Computed values

## initially clean Ru(0001) with 5.3 Cl atoms added per nm², recoil ejection of RuCl from the surface, kick along the outward normal to the group fragment of 1 Ru and 1 Cl as a whole with ligands that it shared with its neighbours, which has 9 Ru-Ru and 2 Cl-Ru bonds to the surface and whose Ru lies 1.96 Å below the highest atom, 0.76 nm² cell at 0 K
r2SCAN molecular dynamics results
remark: not checked against measurements
outward kinetic energy left to the fragment of 1 Ru and 1 Cl once it has escaped (estimated after a recoil of 9.321 eV): 0.25 eV
outward kinetic energy left to the fragment of 1 Ru and 1 Cl once it has escaped (estimated after a recoil of 12.16 eV): 3.31 eV